DFT results

compound & space group & system & theory & VBM depth below vacuum [eV] \\
\hline
monoclinic GaLiCl4(001) surface & #14 & terminated by 2 Cl, with Li beneath, from the bulk band edges & HSE06 & 8.84 \\
orthorhombic CrZnCa2N4(110) surface & #31 & Zn-terminated, with N beneath, from the bulk band edges & r2SCAN & 3.67 \\
CaC2 & I4/mmm & (110) surface, ending in CaC2 over CaC2, from the bulk band edges & HSE06 & 5.83 \\
orthorhombic MoCaSr2O6(100) surface & #59 & terminated by 2 O, with Sr2CaMoO2 beneath, from the bulk band edges & HSE06 & 6.84 \\
tetragonal InCu2BSe4(102) surface & #82 & Se-terminated, with Cu2InBSe2 beneath, from the bulk band edges & HSE06 & 5.70 \\
orthorhombic ZnCd2Se2S(310) surface & #36 & CdSe-terminated, with CdZnSeS beneath, from the bulk band edges & HSE06 & 6.42 \\
Mg2Cd2TeSe3 & C2 & (30-1) surface, ending in Mg2Cd2TeSe3 over Mg2Cd2TeSe3, from the bulk band edges & HSE06 & 6.40 \\
tetragonal ordered Cu2Cd0.5Zn0.5SnS4(110) surface & #111 & Cu4S4-terminated, with CdZnSn2S4 beneath, from the bulk band edges & HSE06 & 6.26 \\
rhombohedral ZrY3O6(21-31) surface & #148 & O-terminated, with 2 O beneath, from the bulk band edges & HSE06 & 2.85 \\
monoclinic TaInSrO5(10-2) surface & #15 & O-terminated, with O and SrInTaO beneath, from the bulk band edges & r2SCAN & 5.88 \\
triclinic In2SiS3(100) surface & #2 & In-terminated, with S beneath, from the bulk band edges & HSE06 & 4.99 \\
Ge7Si25 & P1 & (110) surface, ending in Ge2Si6 over 8 Si, from the bulk band edges & r2SCAN & 4.92 \\
Sr5Al2As6 & Pbam & (010) surface, ending in Sr over Sr and As, from the bulk band edges & HSE06 & 1.95 \\
tetragonal TiBaO3(210) surface & - & terminated by half a plane of BaO, with TiO2 beneath, from the bulk band edges & r2SCAN & 5.18 \\
monoclinic Ba3NF3(001) surface & #11 & F-terminated, with Ba beneath, from the bulk band edges & r2SCAN & 1.86 \\
monoclinic ordered Ge0.3125Si0.6875(100) surface & #8 & GeSi3-terminated, with Ge2Si2, GeSi3 and GeSi3 beneath, from the bulk band edges & r2SCAN & 4.86 \\